Simulation summary

bare β-Si3N4(0001), Ta atom (bonded to 5 Cl, and to N of the surface) of intact adsorbed TaCl5, coverage 0.67 per nm² | r²SCAN ΔSCF on r²SCAN+rVV10 geometries (remark: not checked against measurements; the surface is metastable, as it has a lower form; partly dissociated, with a bond stretched by over 18%; less sure for a transition metal in a compound) | initial-state part of the Ta 4f7/2 shift (relative to Ta bonded to 5 Cl in gaseous TaCl5) 0.53 eV